DFT results

- zinc-blende GaAs (space group F-43m), Ga on As's site, charge +1, spin 3/2, about Td symmetry, nucleus: As with 4 Ga at 2.45 Å, 8.03 Å from the atom with the most spin, mean of 12 alike: DD-PBE0 on HSE06 geometries (remark: the ground state is unsure) ⁷⁵As NQCC 4.54 MHz, spin density integrated over the atom's Voronoi cell 0.018 electrons